DFT results

## SiO₂/4H-SiC (polar faces), C vacancy with 3 N in place of 3 Si beside it (charge +3; 3.7 Å into the 4H-SiC from the interface at the Si face (0001) of 4H-SiC; nearest its centre are C at 1.8 Å, N at 2.3 Å and Si at 2.4 Å) in a stack
PBEsol on HSE06 geometries results
remark: atoms' shifts narrowly missed their lab check; one small model of the interface; includes a wider rearrangement of the stack; atoms move off their sites
defect-induced initial-state C 1s core-level shift for one atom 4.3 Å from the defect center: 0.95 eV
defect-induced initial-state Si 2p core-level shift for one atom 4.8 Å from the defect center: 0.80 eV
defect-induced Si 2p XPS binding energy shift in the initial-state approximation for the one atom of the lower-valued of 2 types located 4.9 Å from the center of the defect: 0.85 eV
change in Si 2p binding energy on introducing the defect (initial-state model, single atom, higher in value of 2 kinds of site 4.9 Å from the defect centre): 1.07 eV
defect-induced initial-state Si 2p core-level shift for one atom 5.1 Å from the defect center: 0.64 eV
defect-induced initial-state C 1s core-level shift for one atom 5.1 Å from the defect center: 0.83 eV